DFT-r2SCAN predicts that B1 YbTe has a mean sound velocity (Debye average) of 2.13 km s⁻¹, a highest acoustic velocity v_max over all propagation directions of 3.69 km s⁻¹, a minimum acoustic velocity v_min over all propagation directions of 1.65 km s⁻¹, an acoustic impedance Z (polycrystal) of 26.0 MRayl and a Cahill minimum thermal conductivity κ_min at room temperature of 0.39 W/mK.

DFT-r2SCAN gives the InSb-I(100) surface a surface energy of 0.57 J/m^2.

DFT-r2SCAN gives Ce4Ge5Si2 (Cm) a ΔE_f of -0.73 eV/atom.

DFT-r2SCAN predicts that Hg3GeO4 (P1) (remark: without LO-TO splitting) has a highest optical phonon frequency at Γ of 781 1/cm.